First-principles data

compound & symmetry & system & functional & remark & result \\
\hline
Ta$_{2}$Mo$_{2}$CN$_{3}$ & No. 123 & at 8 GPa & MS2 & doubtful & density of states within about 0.2 eV of the Fermi energy 0.572 states/eV per atom \\
TaNb3V2C3 & Cm & - & PBEsol & - & shortest Nb nearest-neighbour distance 2.133 Å; d$_{max}$ from Nb to its first coordination shell 2.215 Å \\